At the optB88-vdW//rev-vdW-DF2 level, SiH3CH3 adsorbed on Si-terminated PtSi(011) (axes b < a < c) precovered with 3.8 CH2CHCH2 per nm² (in-plane cell area 1.58 nm²) (remark: the same calculation in rev-vdW-DF2 missed its lab check on clean surfaces) shows an adsorption energy ΔE_ads (exothermic negative) of -0.49 eV and a coverage-induced change in adsorption energy from the clean surface (positive if weaker) of -0.11 eV.